1. MoO₂I₂ adsorbed on Mo(110) with a precoverage of 3.6 C₂H₅ nm⁻², 1.12 nm² cell: rev-vdW-DF2 (remark: this method missed its lab check on clean surfaces) E_ads (negative if bound) -5.11 eV
2. bare Al(111) surface, ordered monolayer of the sulfonic acid C18H38O3S (R-SO3H → RSO3* + ½ H2, R = octadecyl), 4.84 molecules per nm², 1 per cell: rev-vdW-DF2 (remark: not checked against measurements; a thicker slab binds a little more weakly) ΔE_rxn per molecule (vs uncoated surface + gas, negative if favourable) -3.42 eV, reaction energy per unit area relative to the uncoated surface and gas-phase molecules (negative = favorable) -16.6 eV/nm²
3. TiAl in P4/mmm, L10 structure, in tension along [110], other stresses relaxed: RPBE (remark: the same calculation in r2SCAN missed its lab check; in r2SCAN an instability sets in before the peak) ideal tensile strength (first maximum of the true stress) 9.68 GPa
4. cubic BN, vacant boron site (VB), net spin 2 μB at charge -1 and 1 μB at charge -2: DD-r2SCAN (remark: such values missed their lab check) E_em for electron capture at q = -1 (vertical, if radiative) 2.89 eV, vertical optical transition energy for electron ionization at q = -2 3.98 eV, vertical photoluminescence energy for hole capture at charge -2 2.70 eV, Franck-Condon photoionization energy for hole release from charge -1 3.79 eV
5. amorphous HfO2 on amorphous SiO2, Si atom (bonded to 1 H at 1.49 Å and 3 O at 1.60 to 1.63 Å; bonded to the added H; 1.3 Å into the amorphous SiO2 from the interface) at an O vacancy with added H (charge +1; at the interface) in a stack: PBEsol ΔSCF on HSE06 geometries (remark: atoms' shifts narrowly missed their lab check; one small model of the interface; the frozen core made Si's shifts 12% too large in test molecules) E_B(Si 2p, with defect) − E_B(Si 2p, same atom without defect) 0.61 eV, initial-state component of the Si 2p CLS vs. the same atom in the defect-free cell 0.69 eV, final-state relaxation contribution to the Si 2p BE shift vs. the same atom with no defect -0.08 eV
6. Ga vacancy near the amorphous HfO₂/amorphous InGaZnO₄ interface, 1.0 Å into the amorphous InGaZnO4 from interface 1: HISS (remark: one site in one model; a metastable level in HSE06; includes a wider rearrangement of the stack; an unsure charge correction; the same calculation in HSE06 missed its lab check) Fermi level above the amorphous InGaZnO₄ VBM at which charge states +3 and +2 have equal formation energy 2.02 eV
7. reaction Ni(CH2CHCH2)(Cp)* → Ni(CH2CHCH)(Cp)* + H* on Si-terminated NiSi2(111) precovered with 5.2 I per nm², 1.15 nm² cell: r2SCAN+rVV10//rev-vdW-DF2 (remark: the same calculation in rev-vdW-DF2 missed its lab check on clean surfaces' barriers; the barrier may be too high, as the path starts above the reactants' lowest state; the barrier may be too low, as DFT didn't follow the whole path) intrinsic activation energy of the surface step, from the adsorbed reactant 0.78 eV
8. hydroxyl-terminated α-Al₂O₃(0001), 15.3 bridging OH per nm², reaction Co(CO)3(NO) → Co(CO)2(NO)* + CO (neutral ligand's displacement), 1.37 nm² cell: ωB97M-V//r2SCAN+rVV10 (remark: not checked against measurements; its electronic state is in doubt) activation energy with respect to the adsorbed reactant 1.21 eV, transition state energy with respect to the isolated reactants 0.69 eV, E_b,rev referenced to the adsorbed products 0.76 eV, overall kinetic barrier for reaction and desorption (largest cumulative climb between any state and a later one) 1.21 eV
9. amorphous HfO2 and amorphous SiO2 between TiN(001) electrodes with 1.7 more O per nm², Si atom (bonded to 3 O at 1.64 to 1.65 Å and 1 N at 1.67 Å; bonded to the added N; 3.6 Å into the amorphous SiO2 from the electrode's outer plane) at N on O's site (2.1 Å into the amorphous SiO2 from the electrode's outer plane) in a stack: PBEsol ΔSCF on r2SCAN geometries (remark: atoms' shifts narrowly missed their lab check; one small model of the interface; the stack has a lower, rebuilt form; the frozen core made Si's shifts 12% too large in test molecules) E_B(Si 2p, with defect) − E_B(Si 2p, same atom without defect) -0.83 eV, initial-state component of the Si 2p CLS vs. the same atom in the defect-free cell -0.57 eV, final-state relaxation contribution to the Si 2p BE shift vs. the same atom with no defect -0.26 eV
10. N occupying the oxygen site in amorphous 3:1:2 In-Ga-Zn oxide, at an O site originally bonded to Zn at 1.93 Å, In at 2.17 Å, Zn at 2.22 Å, In at 2.26 Å: HISS (remark: a learned potential made the glass; not checked against measurements, and a related check on crystals missed; a single hole may be bound too weakly; one site in one model; includes a lasting rearrangement of the glass) defect correlation energy U_eff 0.42 eV
11. SiHCl₃ adsorbed on the Si-terminated Mo₃Si(110) surface pre-covered by 8.9 C nm⁻², 1.35 nm² cell: optB88-vdW//rev-vdW-DF2 (remark: the same calculation in rev-vdW-DF2 missed its lab check on clean surfaces; the surface itself rearranges; may include a further rebuilding of the surface) E_ads (negative if bound) -0.59 eV
12. one Ga atom replacing one Al atom 2.9 Å under the Al-terminated (100) face of NiAl: RPBE on rescaled rev-vdW-DF2 geometries (remark: the same calculation in rev-vdW-DF2 missed its lab check on pure metals) E_seg (vs. equivalent site 5.7 Å deep, negative when this site is preferred) -0.01 eV